| formula | space group | case | functional | remark | result |
|---|---|---|---|---|---|
| amorphous 3:2:1 indium-gallium-zinc oxide | - | Ga atom (neighbours O at 1.84, 1.85 and 1.93 Å; H at 1.57 Å; nearest metal In at 2.98 Å; 1.57 Å from the defect) at an O vacancy holding one H (charge +1; as H on metal; the missing O was bonded to 1 In and 2 Ga; nearest metals Ga at 1.7 Å, Ga at 2.1 Å, In at 2.5 Å, Ga at 3.0 Å and Zn at 3.6 Å) | r²SCAN | such values missed their lab check; a learned potential made the glass | ⁷¹Ga quadrupolar coupling constant C_Q 24.6 MHz; quadrupolar asymmetry parameter ηQ 0.16 |
| tetragonal germanium dioxide | - | defect pair of an O-site vacancy and a substitutional As impurity at the Ge site, charge 0, spin 1/2, about Cs symmetry, nucleus: O with 3 Ge at 1.86 to 1.96 Å, 1.96 Å from the atom with the most spin, mean of 2 alike | HSE | this charge is never the stable one | smallest-magnitude principal value of the ¹⁷O hyperfine tensor -77.9 MHz; principal component of A(¹⁷O) with the second-largest magnitude -78.2 MHz; ¹⁷O HFC principal value Aii (greatest in magnitude) -104 MHz; core contribution to the ¹⁷O Fermi contact term 5.57 MHz |
| ruthenium aluminide | Pm-3m | vacancy-mediated Nb diffusion, starting from Nb_Ru + V_Ru, lowest-energy pair with Nb moved to the Al site | RPBE on r2SCAN geometries | not checked against measurements; the host rearranges differently round the pair and the lone vacancy | solute–vacancy binding energy (positive = attractive) 0.53 eV |
| interstitial O near the interface of SiO2 on Si(001) under 1.5% biaxial tension | - | 8.3 Å into the Si from interface 1, bonded to 2 Si at charge 0, Fermi level at the VBM of Si, against O2 molecules | HSE | one site in one model; not checked against measurements | defect formation energy in charge state 0 -2.87 eV |
| GaN (0001) face bearing NH3 on one in four first-layer Ga atoms and NH2 on all the others | - | etch step *Ga + *NH2 + HI(g) → *Ga-I + NH3(g) (HI turning NH2 into NH3), surface unit cell of 1.05 nm² | ωB97M-V//r2SCAN+rVV10 | not checked against measurements; a higher saddle may lie on the way; the polar slab has an unscreened field; the saddle covers only a later part of the step; the saddle covers only part of the step; the saddle may be that of another motion | reverse activation barrier relative to the adsorbed products 0.83 eV |
| 4H-SiC | P63mc | Sc on Si's site next to interstitial H, 4H polytype, charge -2, on the Si site with 4 C at 1.88 to 1.89 Å, atom: Si with 4 C at 1.83 to 1.93 Å, 1.8 Å from the defect | r²SCAN | - | ground-state partial charge on silicon from Bader analysis 2.75 e; Bader charge difference Δq of Si (defective minus pristine crystal) 0.01 e |
| silanol-terminated alpha-cristobalite SiO2 (101) surface, 4.9 OH nm⁻², all single silanols | - | etch step (*O)3Si(OH) + HF(g) + NH3(g) → (*O)2SiF(OH) + *OH + NH3(g) (HF breaking the Si-O back bond, with NH3 as the proton's relay), surface unit cell of 1.63 nm² | RPBE//r2SCAN+rVV10 | r2SCAN+rVV10 missed its lab check on barriers; a barrierless path may exist; a higher saddle may lie on the way; the product is barely a minimum; the saddle covers only a later part of the step; the saddle covers only part of the step | reverse activation barrier relative to the adsorbed products 0.01 eV |
| perovskite-type SrZrO3 co-doped on the Zr sublattice with 1 Mg and 2 Ta per 8 formula units | - | most stable configuration found, fully relaxed, P-1 symmetry, pseudocubic a ≤ b ≤ c | GGA-PBEsol | not checked against measurements | lattice parameter along the a axis 4.048 Å; lattice parameter b 4.051 Å; c-axis length 4.059 Å; V/Z 66.55 Å^3; average bond angle at the anions bridging octahedra 157.6 °; maximum deviation of the cell angles from 90° 0.3 ° |